Computed values

According to LDA, a S dopant on a N site (site 2 of 2) in NTaW (P31m) (on 1 of 9 sublattice sites) has a N(E) within ~0.4 eV of E$_F$ of 0.504 states/eV per atom.

According to r²SCAN+rVV10, neutral antisite In on the Cr sublattice in CrIn$_2$Se$_4$ (Imma) (28-atom host supercell) has a N(E) within ~0.4 eV of E$_F$ of 0.312 states/eV per atom, a spin polarisation in the vicinity of the Fermi level of 29.98 %, a total spin magnetic moment of the cell of 11.41 Bohr magnetons and a largest local spin magnetic moment μ$_{spin}$ of 3.602 Bohr magnetons.